Simulation summary

According to PBE0-D3(BJ) on r2SCAN+rVV10 geometries, the reaction Si-N + NH3 → Si-NH2 + H-N of one molecule with one Si-N bond in hydrogenated amorphous silicon carbon nitride (SiCN:H) with 39 at.% H (model composition Si36N22C28H54) (one representative scissile bond of 1.77 Å making angles of 113° and 119° at N, first shells: 1 N and 3 C around the attacked Si, 3 Si around the leaving N) (remark: not checked against measurements; the glass is a bond-switching model) has an energy of the molecule beside the bond before it reacts (relative to the free gas and the empty glass) of -0.43 eV.